With r2SCAN meta-GGA, we obtain for Nb3SeS3 (P63/m) an E_form of -1.20 eV atom⁻¹. With HSE06 hybrid DFT, we obtain for RbSe4 (Pbcm) a computed E_g of 1.53 eV. With r2SCAN meta-GGA, we obtain for the (21-1) surface of Ta3Ti2W (P-1) a surface energy per unit area of 2.51 J m-2. With r2SCAN meta-GGA, we obtain for Al2CuMn (I4/mmm) a highest magnetic moment on any atom of 3.08 Bohr magnetons, a magnetic polarization J of 0.00 T, an absolute spin polarisation at the Fermi level of 0.00 % and an energetic preference for ferromagnetism over the lowest-lying alternative ordering of -165 meV per magnetic atom. With r2SCAN meta-GGA, we obtain for the (102) surface of BCoEr (Pnma) (no spin) a surface energy per unit area of 1.65 J m-2. Experimentally, MnS (F-43m) has a density of 3.3 g/cm³ (β, cubic, 298 K). Experimentally, MnS (Fm-3m) has a cohesive energy of 773.7 kJ/mol, or 4.009 eV per atom (298.15 K, atomisation enthalpy at 298 K). With r2SCAN+rVV10, we obtain for beta-manganous sulfide a crystal density of 3.45 g cm⁻³, a formation energy ΔE_cp relative to the most competing phases of -66 meV/atom and a cohesive energy of 4.37 eV atom⁻¹. Calculations on the (101) surface of Na3BeAlSi2O8 (P21212) with r2SCAN meta-GGA yield a surface energy per unit area of 1.23 J m-2. Calculations on Ge5SSe4 (R3m) with r2SCAN+rVV10 yield a computed E_g of 0.48 eV.